First-principles data

| Crystal | Symmetry | Case | Functional | Result |
|---|---|---|---|---|
| LuOs3B2 | P6/mmm | +0.8% biaxial strain in the (10-10) plane | PET-MAD-S 1.6 (machine-learned potential) | E_strain 1.641 meV/atom; half-trace of the in-plane stress tensor (compression negative) 2.548 GPa |
| scandium ruthenium iridium phosphide Sc3RuIr2P3 | Amm2 | +2% biaxial (010) strain at constant perpendicular cell length | PET-OMAD-S (machine-learned potential) | E_strain 14.68 meV/atom; half-trace of the in-plane stress tensor (compression negative) 7.619 GPa |
| PbBi | P4/mmm | -3% biaxial strain in the (110) plane, other dimensions held | PET-OMAD-S (machine-learned potential) | E_strain 19.16 meV/atom; half-trace of the in-plane stress tensor (compression negative) -3.643 GPa |
| strontium chromium rhenium oxide Sr2CrReO6 | Fm-3m | +1% biaxial (001) strain at constant perpendicular cell length | MACE-MPA-0 (machine-learned potential) | E_strain 2.627 meV/atom; half-trace of the in-plane stress tensor (compression negative) 3.245 GPa |
| Ta4MoWCo2 intermetallic | P4/mmm | biaxial ε∥ = +2.25%, (110) plane | EAM (force field) | E_strain 6.107 meV/atom; half-trace of the in-plane stress tensor (compression negative) 2.850 GPa |
| magnesium zinc oxide Mg5Zn2O7 | R-3m | uniaxial strain ∥ [11-20]: +1.5% | DFT-PBEsol | E_strain 1.637 meV/atom; uniaxial stress σ (positive in tension) 3.879 GPa |
| GeBi4Te7 | P-3m1 | uniaxial strain ∥ [11-20]: +3.6% | rev-vdW-DF2 | E_strain 6.278 meV/atom; uniaxial stress σ (positive in tension) 1.684 GPa |
| In4AlGa3N7P | Pm | biaxial ε∥ = +3%, (001) plane | GFN1-xTB (tight binding) | E_strain 10.36 meV/atom; half-trace of the in-plane stress tensor (compression negative) 3.415 GPa |